Hf₂MnPd (space group Fm3̄m, #225) / r²SCAN / ΔEf -0.27 eV/atom
YBiO₂Se (space group I4mm, #107) / GGA-PBEsol / volume per atom 17.5 Å3/atom